wurtzite CdO was studied in DFT-r2SCAN, where its electron effective mass for density of states calculations equals 0.064 m0, its CB effective density of states at 300 K equals 4.1e+17 per cm³, its energy separation to the next conduction band equals 4.26 eV, its hole effective mass equals 1.6 m0, its valence-band density-of-states effective mass equals 2.6 m0 and its Nv at 300 K equals 1e+20 per cm³. rhombohedral SrHf(BO3)2 (R-3) was studied in DFT-r2SCAN, where its electron effective mass for density of states calculations equals 1.9 m0, its CB effective density of states at 300 K equals 6.6e+19 per cm³, its energy separation to the next conduction band equals 0.39 eV, its hole effective mass equals 2.2 m0, its valence-band density-of-states effective mass equals 4.6 m0 and its Nv at 300 K equals 2.5e+20 per cm³. cubic Ba2ZnRhO6 (Fm-3m) was studied in DFT-r2SCAN, where its electron effective mass for density of states calculations equals 1.6 m0, its CB effective density of states at 300 K equals 5.1e+19 per cm³, its separation between the lowest conduction band and the next one of the same spin equals 0.29 eV, its hole effective mass equals 2.4 m0, its valence-band density-of-states effective mass equals 4.0 m0 and its Nv at 300 K equals 2e+20 per cm³. triclinic MgZn6Mn12O24 (P1) was studied in r2SCAN+U, where its electron effective mass for density of states calculations equals 2.5 m0, its CB effective density of states at 300 K equals 9.9e+19 per cm³, its separation between the lowest conduction band and the next one of the same spin equals 0.24 eV, its absolute energy difference between the majority- and minority-spin conduction band edges equals 0.13 eV, its hole effective mass equals 3.0 m0 and its valence-band density-of-states effective mass equals 3.5 m0. Within r2SCAN+rVV10, monoclinic Na2SrBr2Cl2 (C2/m) is found to have an electron effective mass for density of states calculations of 0.38 m0, a CB effective density of states at 300 K of 5.9e+18 per cm³, an energy separation to the next conduction band of 0.48 eV, a hole effective mass of 2.0 m0, a valence-band density-of-states effective mass of 5.0 m0 and a Nv at 300 K of 2.8e+20 per cm³. Within DFT-r2SCAN, tetragonal Rb3Cd2Cl2F5 (I4/mmm) is found to have an electron effective mass for density of states calculations of 0.49 m0, a CB effective density of states at 300 K of 8.5e+18 per cm³, an energy separation to the next conduction band of 1.25 eV, a hole effective mass of 4.1 m0, a valence-band density-of-states effective mass of 7.1 m0 and a Nv at 300 K of 4.8e+20 per cm³. CuScSnS3 (P21/m) was studied in DFT-r2SCAN, where its electron effective mass for density of states calculations equals 2.3 m0, its CB effective density of states at 300 K equals 8.6e+19 per cm³, its energy separation to the next conduction band equals 0.30 eV, its hole effective mass equals 2.8 m0, its valence-band density-of-states effective mass equals 5.8 m0 and its Nv at 300 K equals 3.5e+20 per cm³. Within r2SCAN+U+rVV10, RbCo2ScCl8 (C2/m) is found to have an electron effective mass for density of states calculations of 13 m0, a CB effective density of states at 300 K of 1.1e+21 per cm³, a separation between the lowest conduction band and the next one of the same spin of 0.05 eV, a hole effective mass of 12 m0, a valence-band density-of-states effective mass of 13 m0 and a Nv at 300 K of 1.2e+21 per cm³.